Simulation summary

We ran DFT-PBEsol on Sb migration by the interstitial mechanism in BN (F-43m) (path: the lowest for long-range travel, charge +3) (remark: depends on the cell's size; a rival form or path lies close; not checked against measurements) and found that its activation volume for migration (positive when the barrier increases with pressure) is 6.1 Å3, its lowest slope of migration energy vs. tensile biaxial strain in the (001) plane among hop orientations is -582 meV/%, its strain derivative of the migration barrier for biaxial strain in the (001) plane (tensile positive), maximum over orientations is 142 meV/%, its min. dE_m/dε over orientations (uniaxial stress ∥ [110], tensile ε > 0) is -427 meV/% and its max. dE_m/dε over orientations (uniaxial stress ∥ [110], tensile ε > 0) is 84 meV/%. When Au-vacancy-assisted migration of Au-site Zn in cubic Au (Fm-3m, #225) (path: the lowest for long-range travel) is calculated with DFT-PBEsol (remark: a rival form or path lies close; this method missed its lab check), the activation volume for migration (positive when the barrier increases with pressure) is 2.1 Å3, the lowest slope of migration energy vs. tensile biaxial strain in the (111) plane among hop orientations is -29 meV/%, the strain derivative of the migration barrier for biaxial strain in the (111) plane (tensile positive), maximum over orientations is 13 meV/%, the min. dE_m/dε over orientations (uniaxial stress ∥ [100], tensile ε > 0) is -43 meV/% and the max. dE_m/dε over orientations (uniaxial stress ∥ [100], tensile ε > 0) is 19 meV/%. We ran DD-r2SCAN on Sc migration by the vacancy mechanism in hexagonal La2O3 (P-3m1) (path: the lowest for long-range travel within one plane, on La's site, paired with a vacancy of La, charge -3) (remark: a rival form or path lies close; not checked against measurements) and found that its activation volume for migration (positive when the barrier increases with pressure) is 6.1 Å3, its rate of change of the diffusion barrier with equibiaxial tensile strain in the (001) plane is -106 meV/%, its min. dE_m/dε over orientations (uniaxial stress ∥ [100], tensile ε > 0) is -142 meV/% and its max. dE_m/dε over orientations (uniaxial stress ∥ [100], tensile ε > 0) is 199 meV/%. When Hf migration by the interstitial mechanism in θ-Al2O3 (C2/m) (path: the lowest for long-range travel along one line, charge +2) is calculated with DFT-HSE06 (remark: depends on the cell's size; a rival form or path lies close; not checked against measurements), the activation volume for migration (positive when the barrier increases with pressure) is -6.7 Å3, the rate of change of the diffusion barrier with equibiaxial tensile strain in the (001) plane is -45 meV/% and the strain derivative of the migration barrier for uniaxial stress along [100] (tensile strain positive) is -105 meV/%. When Ta migration by the vacancy mechanism in Nb (Im-3m) (path: the lowest for long-range travel, on Nb's site, paired with a vacancy of Nb) is calculated with RPBE (remark: an unconfirmed saddle; the same calculation in PBEsol missed its lab check), the activation volume for migration (positive when the barrier increases with pressure) is -0.2 Å3, the lowest slope of migration energy vs. tensile biaxial strain in the (110) plane among hop orientations is -75 meV/%, the strain derivative of the migration barrier for biaxial strain in the (110) plane (tensile positive), maximum over orientations is 77 meV/% and the strain derivative of the migration barrier for uniaxial stress along [100] (tensile strain positive) is 1 meV/%. We ran DFT-r2SCAN on Y-vacancy-assisted migration of Y-site Fe in C-type Y2O3 (path: the lowest for long-range travel, charge -3) (remark: a rival form or path lies close; not checked against measurements) and found that its activation volume for migration (positive when the barrier increases with pressure) is -3.0 Å3. We ran DFT-r2SCAN on S_i migration in CuAu-I ordered InGaAs2 (P-4m2, #115) (an ordered alloy, path: the lowest for long-range travel within one plane, charge 0) (remark: a rival form or path lies close; not checked against measurements) and found that its activation volume for migration (positive when the barrier increases with pressure) is 3.0 Å3, its rate of change of the diffusion barrier with equibiaxial tensile strain in the (001) plane is -72 meV/%, its minimum strain derivative of the migration barrier over orientations, for tensile strain under uniaxial stress along [100] of the tetragonal cell is -84 meV/% and its largest (most positive) strain coefficient of the migration barrier over all orientations, uniaxial tension along tetragonal [100] is 13 meV/%. We ran RPBE on N migration by the vacancy mechanism in rock-salt TaC (Fm-3m) (path: the lowest for long-range travel, on C's site, paired with a vacancy of C) (remark: a rival form or path lies close; not checked against measurements) and found that its activation volume for migration (positive when the barrier increases with pressure) is 6.5 Å3, its lowest slope of migration energy vs. tensile biaxial strain in the (001) plane among hop orientations is -282 meV/%, its strain derivative of the migration barrier for biaxial strain in the (001) plane (tensile positive), maximum over orientations is -149 meV/%, its min. dE_m/dε over orientations (uniaxial stress ∥ [100], tensile ε > 0) is -137 meV/% and its max. dE_m/dε over orientations (uniaxial stress ∥ [100], tensile ε > 0) is -24 meV/%. When Be-vacancy-assisted migration of Be-site In in wurtzite BeO (path: the lowest for long-range travel within one plane, charge -1) is calculated with DFT-r2SCAN (remark: a rival form or path lies close; not checked against measurements), the activation volume for migration (positive when the barrier increases with pressure) is 2.9 Å3, the rate of change of the diffusion barrier with equibiaxial tensile strain in the (001) plane is -105 meV/%, the min. dE_m/dε over orientations (uniaxial stress ∥ [100], tensile ε > 0) is -86 meV/% and the max. dE_m/dε over orientations (uniaxial stress ∥ [100], tensile ε > 0) is -5 meV/%. When Ni migration by the interstitial mechanism in zinc-blende GaAs (F-43m) (path: the lowest for long-range travel, charge 0) is calculated with DFT-HSE06 (remark: the same calculation in r2SCAN missed its lab check), the activation volume for migration (positive when the barrier increases with pressure) is -2.0 Å3, the lowest slope of migration energy vs. tensile biaxial strain in the (001) plane among hop orientations is 6 meV/%, the strain derivative of the migration barrier for biaxial strain in the (001) plane (tensile positive), maximum over orientations is 20 meV/%, the min. dE_m/dε over orientations (uniaxial stress ∥ [110], tensile ε > 0) is 1 meV/% and the max. dE_m/dε over orientations (uniaxial stress ∥ [110], tensile ε > 0) is 18 meV/%.